With r²SCAN, we obtain for ordered MnS0.5Se0.5 (R-3m, rhombohedral) (spins alternating (0001) planes) (remark: doubtful: it includes the strain energy of another functional's geometry) an energy relative to the ferromagnetic start of -145.4 meV per Mn atom.

Calculations on SrCaHfSnO6 (F-43m, cubic) with LDA yield a calculated band gap of 3.80 eV.